First-principles data

According to PBE0-D3(BJ)//ωB97X-D3(BJ), gaseous LuO (name: lutetium monoxide) (remark: not checked against measurements) has a vertical ionization energy of 6.92 eV, an adiabatic ionization energy of 6.89 eV, a vertical electron affinity of 1.44 eV, an adiabatic electron affinity of 1.48 eV and an anion vertical detachment energy of 1.52 eV. At the RPBE//rev-vdW-DF2 level, CH2 adsorbed at the Al-terminated γ-TiAl(110) surface (remark: the same calculation in rev-vdW-DF2 missed its lab check) shows a formation energy (against CH4(g) and H2(g)) of 1.02 eV. At the r2SCAN level, Ag at the Σ11 (113)[1-10] STGB in fcc Ir (Ir-site substitution, solute areal density 8.16 nm⁻²) shows a shortest Ag-Ag distance of 2.72 Å, a shortest Ag-Ir distance of 2.75 Å, a Bader charge of the Ag solute of 0.19 e and an expansion normal to the boundary, relative to the clean one of 0.12 Å. At the LAK on r2SCAN geometries level, a Ga atom (bonded to 4 O at 1.80 to 1.91 Å) in amorphous phase of InGaZnO4 (270 K/ps quench) (quenched, defect-free, sample ID 2) (remark: such values missed their lab check; a learned potential made the glass) shows a quadrupole coupling C_Q of ⁷¹Ga of 20.0 MHz. At the ωB97M-V/SMD//B3LYP-D4 level, the cleavage of the Si-N bond in Si(OH)F2-NHSiH3 (a Si3N4 model cluster) by aqueous F⁻ (3 additional explicit water molecules, 1 M etchant, associative mechanism) (remark: this method missed its lab check; ωB97M-V's Si-N barriers are far below those from measured etch rates) shows a gas-phase electronic part of the Gibbs energy barrier at 25 °C of 86.5 kJ/mol, a continuum solvation part of the Gibbs energy barrier at 25 °C of -25.0 kJ/mol, a zero-point part of the Gibbs energy barrier at 25 °C of -8.3 kJ/mol, a thermal enthalpy part of the Gibbs energy barrier at 25 °C of -6.0 kJ/mol and an entropic (-TΔS) part of the Gibbs energy barrier at 25 °C of 12.0 kJ/mol. According to r2SCAN with semicore states, an O atom (bonded to 1 In and 3 Ga at 1.86 to 2.32 Å) in In-Ga-O in the amorphous phase (In:Ga at. ratio 1:5) (quenched, defect-free, sample ID 2) (remark: such values missed their lab check; a learned potential made the glass) has a quadrupole coupling C_Q of ¹⁷O of -2.67 MHz. According to LDA, Si-doped rutile TiO2 (1 Si replacing Ti in 8 formula units) ((110) epi film, biaxial strain 0%, SG C2/m, ideal rutile axes a ≤ b) (remark: not checked against measurements; for one orientation of the dopants) has a lattice constant a of 4.506 Å, a lattice constant b of 4.506 Å, a lattice constant c of 2.895 Å, a volume per formula unit of 29.39 Å³ and a largest deviation of a cell angle from 90° of 0.1 degrees. At the transition-state theory on r2SCAN+rVV10 level, tricarbonyl(trimethylenemethane)ruthenium adsorbed on a full inhibitor layer of 3-hexyne (bound by hexyne → C6H9* + ½ H2; 3.3 per nm²), less one molecule per cell, on bare (110) face of molybdenum (supercell area 1.54 nm², p_gas = 10 Pa) (remark: not checked against measurements; with estimated vibrations) shows a log10 of the equilibrium fractional coverage by the intact molecule, ignoring reactions (250 °C) of 0.0. At the PBEsol level, layered hexagonal (held flat) GaN with Zn on 12.5% of the cation sites and Hf on 12.5% of the cation sites (stress-free, one quasi-random Ga36Zn6Hf6N48 cell) (remark: not checked against measurements) shows a lattice constant a of 3.368 Å and a lattice constant c of 4.715 Å. At the PBEsol on HSE06 geometries level, interstitial H (charge +1; 2.2 Å into the amorphous InGaZnO4 from the interface; nearest its centre are H at 0.0 Å, O at 1.0 Å and O at 1.8 Å) in a stack of amorphous InGaZnO4 capped with amorphous Al2O3 (remark: atoms' shifts narrowly missed their lab check; one small model of the interface; includes a wider rearrangement of the stack) shows an initial-state Ga 2p binding-energy shift caused by the defect (one atom 2.8 Å from the defect's centre) of 0.34 eV, an initial-state O 1s binding-energy shift caused by the defect (one atom 2.9 Å from the defect's centre) of 0.32 eV, an initial-state In 3d binding-energy shift caused by the defect (one atom 3.0 Å from the defect's centre) of 0.20 eV, an initial-state O 1s binding-energy shift caused by the defect (one atom 3.2 Å from the defect's centre) of 0.13 eV, an initial-state Al 2p binding-energy shift caused by the defect (one atom 3.2 Å from the defect's centre) of 0.51 eV and an initial-state O 1s binding-energy shift caused by the defect (one atom 3.3 Å from the defect's centre) of 0.29 eV. According to ωB97M-V//ωB97X-D3(BJ), gaseous S2F10 (name: disulfur decafluoride) has a change in the cation's energy on relaxing from the neutral's geometry of -1.94 eV and a change in the anion's energy on relaxing from the neutral's geometry of -1.76 eV. According to r2SCAN+rVV10//rev-vdW-DF2, atomic H adsorbed on Al-terminated RuAl(100) (remark: the same calculation in rev-vdW-DF2 missed its lab check) has a formation energy (against H2(g)) of -0.10 eV. According to transition-state theory on r2SCAN+rVV10, bis(ethylbenzene)molybdenum adsorbed on a full inhibitor layer of acetic acid (bound by AcOH + OH* → C2H3O2* + H2O; 3.4 per nm²), less one molecule per cell, on a-SiO2 (4.1 OH/nm²) (supercell area 1.45 nm², p_gas = 10 Pa) (remark: not checked against measurements; a structure isn't fully relaxed; one patch of a glass that a learned potential made; the slab has a lower form; with estimated vibrations) has a log10 of the equilibrium fractional coverage by the intact molecule, ignoring reactions (250 °C) of -8.9. According to r2SCAN, an O atom (bonded to 3 Ga; 2.90 Å from the defect) at an O vacancy holding one H (charge +1; as H on metal; the missing O was bonded to 3 Ga; nearest metals Ga at 1.9 Å, Ga at 2.2 Å, Ga at 2.3 Å, Ga at 3.3 Å and Ga at 3.7 Å) in a-Ga2O3 (remark: not checked against measurements; a learned potential made the glass; without the cell's charged background, about 0.2 eV higher per unit of positive charge; with the core hole its sign may differ) has an initial-state O 1s binding-energy shift (relative to its element's mean in the defect-free film) of -0.05 eV and an initial-state O 1s binding-energy shift (relative to the same atom without the defect) of -0.33 eV. According to binary-encounter-Bethe (BEB) theory on Hartree-Fock orbitals with an ωB97M-V threshold, gaseous Ge(hmds) (name: (bis(trimethylsilyl)amido)germanium) (remark: not checked against measurements) has an electron-impact ionization rate coefficient (Maxwellian electrons, kT = 2 eV) of 1.8e-15 m³/s, an electron-impact ionization rate coefficient (Maxwellian electrons, kT = 3 eV) of 9.1e-15 m³/s, an electron-impact ionization rate coefficient (Maxwellian electrons, kT = 5 eV) of 4.6e-14 m³/s and an electron-impact ionization rate coefficient (Maxwellian electrons, kT = 10 eV) of 2.2e-13 m³/s. According to r2SCAN, migration of the Cl interstitial in cubic Ni3Al (trinickel aluminide) (Pm-3m) (at the highest-energy saddle point for 3D diffusion, Cl coordinated by 3 Ni and 1 Al) (remark: run without spin, though r2SCAN would give the crystal moments) has a Bader charge of Cl of -0.82 e and a Bader volume of Cl of 13.4 Å³. According to rev-vdW-DF2//r2SCAN+rVV10, Co(CO)3(NO) adsorbed on Si(100)-(2×1), with one Cl on each dimer atom (coverage 0.85 per nm², intact) (remark: not checked against measurements) has an adsorption energy (negative if bound) of -0.26 eV. At the PBE0-D3(BJ)//ωB97X-D3(BJ) level, the InH⁺ + Br + 2e⁻ channel in electron ionization of gaseous InHBr (remark: not checked against measurements) shows a thermochemical threshold energy at 0 K of 10.23 eV. At the B2GP-PLYP-D3(BJ)//ωB97X-D3(BJ) level, the gas-phase dissociative ionization e⁻ + Ga(iPr)2 → Ga(iPr)⁺ + iPr + 2 e⁻ (remark: not checked against measurements) shows a thermochemical threshold energy at 0 K of 8.09 eV. At the transition-state theory on r2SCAN+rVV10 level, the reaction [C2F3O2]* + Ru(tmm)(CO)3 → [C2F3O2]Ru(tmm)(CO)2* + CO (Ru(tmm)(CO)3 = tricarbonyl(trimethylenemethane)ruthenium) at a full inhibitor layer of CF3COOH (bound by CF3COOH → C2O2F3* + ½ H2; 5.6 per nm²), less one molecule per cell, on clean TiN(100) (supercell area 1.78 nm², p_gas = 10 Pa) (remark: not checked against measurements; from a constrained structure, not a true saddle; its electronic state is in doubt; the final products' energy is unknown; with estimated vibrations) shows a log10 of the net rate per site in s⁻¹, ignoring competing reactions (150 °C) of -56.2, a log10 of the net rate per site in s⁻¹, ignoring competing reactions (250 °C) of -45.9 and a log10 of the net rate per site in s⁻¹, ignoring competing reactions (350 °C) of -38.9. According to DD-PBE0 + transition-state theory with r2SCAN prefactors, H_i in a-In-Zn-O (In:Zn = 1:2) (156-atom supercell, sample 2) (remark: a learned potential made the glass; the activation energy is too high, to judge by measurements; corrected for the glass's own relaxation) has a log10 of the defect's diffusivity in cm²/s (charge +1, at 100 °C) of -19.4, a log10 of the defect's diffusivity in cm²/s (charge +1, at 200 °C) of -15.6, a log10 of the defect's diffusivity in cm²/s (charge +1, at 300 °C) of -13.1 and a log10 of the defect's diffusivity in cm²/s (charge +1, at 400 °C) of -11.4. According to HSE06 on r2SCAN geometries, an In atom (bonded to 5 O; 3.72 Å from the defect) at an O vacancy holding one H (charge -1; as H on metal; the missing O was bonded to 2 Ga and 1 Zn; nearest metals Ga at 1.7 Å, Ga at 1.9 Å, Zn at 2.4 Å, Ga at 2.6 Å and Ga at 3.7 Å) in amorphous indium gallium zinc oxide with an atomic ratio of In:Ga:Zn = 2:1:1 (remark: such values missed their lab check, which had only other elements; a learned potential made the glass; the structure isn't a minimum in HSE06; metals trap two of the electrons, and in HSE06 such forms are almost never as stable as charge +1; the sign means little, as η is near 1) has a quadrupole coupling C_Q of ¹¹⁵In of 195 MHz. At the ωB97M(2)//PBE0-D3(BJ) level, the gas-phase reaction Si(OMe)4 + HF → SiF(OMe)3 + MeOH (remark: not checked against measurements; the barrier from the reactants' complex may be much higher) shows an activation enthalpy at 298 K (one step, from separated reactants) of 55.7 kJ/mol. According to ωB97M-V without VV10//ωB97X-D3(BJ), gaseous CClBrI2 (name: bromochlorodiiodomethane) has a dipole moment of 0.46 D.